DFT results

Sr2CdSb2 in Cmc21
functional: PBEsol+D3(BJ)
formation energy: -0.86 eV/atom

Hf3TiCN3 in P4mm
functional: BEEF-vdW
remark: doubtful: it includes the strain energy of another functional's geometry
formation energy: -1.51 eV/atom

AgRhS2 in R3m
functional: HSE
formation energy: -0.51 eV/atom

Sc4ZrCu in P4/mmm
functional: SevenNet-l3i5 (machine-learned potential)
formation energy: -0.11 eV/atom

thortveitite-type Cd2V2O7
functional: r²SCAN
formation energy: -2.19 eV/atom

CsCl3 in R-3m
functional: GGA-PBEsol
formation energy: -1.10 eV/atom

Ta3W3Li4 in Amm2
functional: DFT-LDA
formation energy: 0.48 eV/atom

Ba4LiZn in P4/mmm
functional: optPBE-vdW
formation energy: -0.08 eV/atom

MoZr2N in Immm
functional: rev-vdW-DF2
remark: doubtful: it includes the strain energy of another functional's geometry
formation energy: -0.74 eV/atom

MoN2F4 in P-1
functional: rMS-RPBEl
remark: doubtful: it includes the strain energy of another functional's geometry
formation energy: -1.45 eV/atom

ordered Mg0.25Hg0.75Te in P-43m
functional: SG4
formation energy: -0.26 eV/atom

CsLaSe2 in R-3m
functional: PET-OMAD-S (machine-learned potential)
formation energy: -1.69 eV/atom

Pb2HgSn3Se6 in C2/m
functional: rSCAN
remark: doubtful: it includes the strain energy of another functional's geometry
formation energy: -0.45 eV/atom

YScAgIn in F-43m
functional: r²SCAN
formation energy: -0.46 eV/atom

Cs2SCl4IBr in I4mm
functional: MACE-MPA-0 (machine-learned potential)
formation energy: -1.06 eV/atom

Al4AsO3 in I4/mmm
functional: GGA-PBEsol
formation energy: -0.98 eV/atom

AuCu4In2Sn in Pmm2
functional: MS-B86bl
remark: doubtful: it includes the strain energy of another functional's geometry
formation energy: 0.04 eV/atom

Ca2PtAu in P4/mmm
functional: WC
formation energy: -0.82 eV/atom

MgIrP in P-6m2
functional: r²SCAN
formation energy: -0.59 eV/atom

NiAs-type ScTe in P6_3/mmc
functional: HSE
remark: doubtful: it includes the strain energy of another functional's geometry
formation energy: -1.32 eV/atom

RbAuSeS in Pmc21
functional: DFT-LDA
formation energy: -0.62 eV/atom

LiScCu4 in F-43m
functional: LAK
remark: doubtful: it includes the strain energy of another functional's geometry
formation energy: -0.11 eV/atom

ZrGa7 in Fm-3m
functional: PET-MAD-S 1.6 (machine-learned potential)
formation energy: -0.21 eV/atom

Mg6ZnO7 in R-3m
functional: r²SCAN
formation energy: -2.83 eV/atom